DFT results

MgCd7Se6Te2 (C2), neutral Cd-on-Te antisite, 32-atom cell, from the pure elements / DFT-PBEsol (remark: doubtful: it relaxed to a cell whose proportions differ from the given one's by over 8%) / energy of formation 2.65 eV
TiIr$_2$In (P4/mmm) / mBEEF (remark: doubtful: it includes the strain energy of another functional's geometry) / formation energy per atom -0.58 eV atom⁻¹
Zr$_6$N$_5$ (C2/m), (110)-oriented surface, 13.9 Å thick layer / DFT-r2SCAN / specific surface energy 2.33 J m-2
BaLaNiBiO$_6$ (Cm), neutral vacancy on the O sublattice ($\mathrm{V_{O}}$) (site 3 of 4), 30-atom supercell / HISS (remark: doubtful: the cells may be in different spin or electronic states, so their differences needn't come from the stated change) / total spin moment per cell 6 μB
In$_5$NP$_4$ (R3m), (11$\bar{2}$0)-oriented surface, 8.1 Å thick layer / DFT-HSE06 / calculated E$_g$ (direct) 1.540 eV
Sr$_2$ZnO$_3$ (Immm), substitutional N on the O site ($\mathrm{N_{O}}$) (next to 1 Zn), site fraction 1/15 / DFT-HSE06 / calculated maximum gap around the Fermi energy 1.967 eV / calculated HOMO-LUMO energy gap ΔE$_{HL}$ 1.967 eV / total spin moment per cell 1 μB / maximum site-projected spin moment 0.698 μB
Bi$_4$SeTe$_5$ (C2/m), (010)-oriented surface, 4.3 Å thick layer / DFT (LDA) / EA 4.75 eV
In$_3$Ga$_3$P$_4$As$_2$ (Pmm2), neutral P-on-In antisite ($\mathrm{P_{In}}$) (next to 2 As and 2 P), 24-atom host supercell, chemical potentials taken from the elemental phases / DFT-PBEsol (remark: doubtful: the cell isn't fully relaxed) / energy of formation 1.91 eV
Ruddlesden-Popper Sr$_3$Fe$_2$O$_6$, (101)-oriented surface, 3.7 Å thick layer / HSEsol (remark: not the ground state) / net magnetic moment μ 0.91 μB per atom
X1-lanthanum oxyorthosilicate, substitutional Sr on the La site ($\mathrm{Sr_{La}}$) (7-fold site), site fraction 1/8 / HLE17 / total spin moment per cell 1.007 μB / maximum site-projected spin moment 0.687 μB
Cd$_3$Zn$_2$S$_4$Te (Imm2), neutral vacancy on the Zn sublattice ($\mathrm{V_{Zn}}$) (next to 2 S and 2 Te), 30-atom host supercell, chemical potentials taken from the elemental phases / DFT (LDA) (remark: doubtful: it includes the strain energy of another functional's geometry) / energy of formation 2.23 eV
SnGe3O8 (P2/m), Ga substituting for Sn, 1 in 4 / DFT-r2SCAN / unit cell dimension a 4.479 Å / unit-cell edge length b 2.938 Å / c lattice constant 9.006 Å / average distance from the dopant site to its 6 nearest neighbors 1.967 Å / atomic volume change ΔΩ/Ω$_0$ -0.986 %
VNi, slab cut parallel to the (110) plane, ~9 Å slab cut parallel to the {100} planes of the cubic parent structure / TASK / workfunction 3.99 eV
Al$_4$Te$_3$S (Pm$\bar{3}$m) / MS2 / calculated E$_g$ 0.00 eV
B2 cobalt aluminide, substitutional Cd on the Al site ($\mathrm{Cd_{Al}}$), site fraction 1/16 / OFR2 / density of electronic states g(E) within roughly 0.4 eV on either side of the Fermi level 0.449 states/eV per atom
Sn$_4$SO$_2$Se$_3$Te$_2$ (Pm) / r2SCAN+rVV10 / theoretical density 5.422 g/cm³ / mean NN distance 2.412 Å / unit cell dimension a 6.121 Å / unit-cell edge length b 3.743 Å / c lattice constant 13.78 Å / conventional-cell β 90.23 deg
RbKMnF$_6$ (F$\bar{4}$3m), (110)-oriented surface, 11.8 Å thick layer / vdW-DF-C09 / net magnetic moment μ 0.33 μB per atom
Cs$_3$MoO$_3$F$_3$ (R3), substitutional Cl on the O site ($\mathrm{Cl_{O}}$), site fraction 1/9 / DFT-HSE06 / calculated maximum gap around the Fermi energy 2.777 eV / calculated HOMO-LUMO energy gap ΔE$_{HL}$ 2.693 eV / total spin moment per cell 1 μB
Cr$_3$Al$_4$ (I4/mmm) / DFT-PBEsol / formation energy per atom -0.09 eV atom⁻¹
GdCuOSe (P4/nmm) / DFT-PBEsol / maximum site-projected spin moment 6.830 μB
Ca$_4$Mg (P$\bar{4}$2$_1$c) / DFT-r2SCAN / formation energy per atom 0.05 eV atom⁻¹
RbTl$_2$ClBr$_2$ (Cm) / DFT-HSE06 / mean nearest-neighbour (NN) distance of thallium for a coordination number of 6 3.352 Å / mean nearest-neighbour (NN) distance of rubidium for a coordination number of 6 3.405 Å
TiRu2NiAl2 (P4mm) / DFT-r2SCAN / density of electronic states g(E) within roughly 0.4 eV on either side of the Fermi level 0.362 states/eV per atom
TaMoS$_3$Se (P3m1), substitutional Sb on the Se site ($\mathrm{Sb_{Se}}$) (next to 3 Ta), site fraction 1/6 / rVV10 / substitution energy E$_{sub}$ 1.80 eV